First-principles data

GGA-PBEsol gives LaAlTeSe (space group Pm) (superlattice, 1/1 stacking) a formation energy of -1.17 eV/atom.
PBEsol+DMFT gives B19′ NiTi a largest lasting moment of a d shell in the paramagnet of 0.114 μB, a largest instantaneous moment of a d shell of 1.630 μB and a mass enhancement of the quasiparticles of 1.208.